Simulation summary

1. substitutional N at the O site in a-InGaZnO with In:Ga:Zn = 1:4:1, O site originally coordinated by two Ga (1.87, 2.10 Å) and one In (2.18 Å), Fermi level at the CBM, referenced to ½N2 and ½O2: DFT-HSE06 (remark: a learned potential made the glass; not checked against measurements, and a related check on crystals missed; a single hole may be bound too weakly; one site in one model) E_f (q = 0) 4.29 eV
2. CH3CH2CHC on Ir(111): r²SCAN+rVV10//rev-vdW-DF2 (remark: the same calculation in rev-vdW-DF2 missed its lab check) formation energy (reference species: CH4(g), H2(g)) 2.44 eV
3. O-O dimer formed by self-trapped holes (peroxide, defect charge +2) in a-InGaZnO4, mean of sites at the valence band edge, Fermi level at the conduction band edge, with respect to the perfect film: DFT-r2SCAN (remark: a learned potential made the glass; not checked against measurements, and a related check on crystals missed) E_f (q = +2) 3.00 eV
4. an interstitial O2 molecule in amorphous In-Ga oxide (In:Ga = 1:2), at a site beside a void where it rests at charge 0 as a triplet O2 molecule, with O bonded to Ga at 2.26 Å, and O bonded to no metal, Fermi level at the conduction band minimum, against O2 gas: DD-PBE0 (remark: a learned potential made the glass; not checked against measurements, and a related check on crystals missed; without dispersion; one site in one model) E_f (q = 0) 1.83 eV, E_f (q = -1) 0.13 eV, E_f (q = -2) -0.73 eV
5. adsorbed Mo(PF3)5 on silicon-terminated MoSi2(10-11) (hexagonal polymorph): RPBE//rev-vdW-DF2 (remark: the same calculation in rev-vdW-DF2 missed its lab check) formation energy relative to Mo(s), HF(g), PH3(g) and H2(g) -5.65 eV
6. SiClOH adsorbed on the Si-terminated Mo5Si3(110) surface: optB88-vdW//rev-vdW-DF2 (remark: the same calculation in rev-vdW-DF2 missed its lab check) formation energy with H2O(g), SiH4(g), HCl(g) and H2(g) as reference species -2.72 eV
7. Ni(tmeda)Cl adsorbed on Ni(111), tmeda: tetramethylethylenediamine: r²SCAN+rVV10//rev-vdW-DF2 (remark: the same calculation in rev-vdW-DF2 missed its lab check; some starts fell apart, so it may be short-lived) E_form (ref. Ni(s), CH4(g), NH3(g), HCl(g), H2(g)) 3.30 eV
8. cyclo[C(CH3)N(CH3)SiHN(CH3)] adsorbed on Co(0001): optB88-vdW//rev-vdW-DF2 (remark: the same calculation in rev-vdW-DF2 missed its lab check) formation energy with CH4(g), NH3(g), SiH4(g) and H2(g) as reference species 2.23 eV
9. CH3N(CH3)CHC(CH3)(O)O adsorbed on Cu(111): optB88-vdW//rev-vdW-DF2 (remark: the same calculation in rev-vdW-DF2 missed its lab check) formation energy with CH4(g), NH3(g), H2O(g) and H2(g) as reference species 5.47 eV
10. Mo(PF3)4 on Mo(110): RPBE//rev-vdW-DF2 (remark: the same calculation in rev-vdW-DF2 missed its lab check) formation energy relative to Mo(s), HF(g), PH3(g) and H2(g) -5.53 eV
11. SiBrCl adsorbed on the Si-terminated NbSi2(10-12) surface: optB88-vdW//rev-vdW-DF2 (remark: the same calculation in rev-vdW-DF2 missed its lab check) formation energy with HCl(g), SiH4(g), HBr(g) and H2(g) as reference species -2.25 eV
12. cyclo[C(CC)CCHCHCHCH] adsorbed on Ru(10-15): optB88-vdW//rev-vdW-DF2 (remark: the same calculation in rev-vdW-DF2 missed its lab check) formation energy (reference species: CH4(g), H2(g)) 7.30 eV
13. COOH adsorbed on the Si-terminated NiSi2(111) surface: RPBE//rev-vdW-DF2 (remark: the same calculation in rev-vdW-DF2 missed its lab check) formation energy relative to H2O(g), CH4(g) and H2(g) 2.27 eV
14. CHCH2CCCH on Rh(211): rev-vdW-DF2 (remark: this method missed its lab check) formation energy (reference species: CH4(g), H2(g)) 4.72 eV
15. CH2CH2OH on W(110): optB88-vdW//rev-vdW-DF2 (remark: the same calculation in rev-vdW-DF2 missed its lab check) formation energy relative to CH4(g), H2O(g) and H2(g) 0.84 eV
16. Ta(cyclo[CCHCHCHCH]) adsorbed on N-terminated ε-TaN(10-11): rev-vdW-DF2 (remark: this method missed its lab check) ΔEf (vs. Ta(s), CH4(g), H2(g)) 4.45 eV